We ran DFT-r2SCAN on MgPt7Ge2 (space group I4/mmm) and found that its hyperbolic bandwidth is 0.00 eV and its mean ε2 over 800–2500 nm (interband only, no Drude term) is 50.

When Ti2WPd (space group P4/mmm) is calculated with DFT-r2SCAN, the hyperbolic bandwidth is 0.00 eV and the mean ε2 over 800–2500 nm (interband only, no Drude term) is 41.

When BaAg4Zn2 (space group I4/mmm) is calculated with DFT-r2SCAN, the hyperbolic bandwidth is 0.00 eV and the mean ε2 over 800–2500 nm (interband only, no Drude term) is 41.

When Sr6IrPd (space group C2/m) is calculated with r2SCAN+rVV10, the hyperbolic bandwidth is 0.00 eV and the mean ε2 over 800–2500 nm (interband only, no Drude term) is 27.

When La2AsS (space group R-3m) is calculated with r2SCAN+rVV10, the hyperbolic bandwidth is 0.00 eV and the mean ε2 over 800–2500 nm (interband only, no Drude term) is 0.94.

When Mg6Rh5Ag (space group Cmmm) is calculated with DFT-r2SCAN, the hyperbolic bandwidth is 0.00 eV and the mean ε2 over 800–2500 nm (interband only, no Drude term) is 27.

We ran DFT-r2SCAN on ZrRhZn (space group Cmcm) and found that its hyperbolic bandwidth is 0.00 eV and its mean ε2 over 800–2500 nm (interband only, no Drude term) is 28.

When MoRu3 (space group P-6m2) is calculated with DFT-r2SCAN, the hyperbolic bandwidth is 0.00 eV and the mean ε2 over 800–2500 nm (interband only, no Drude term) is 61.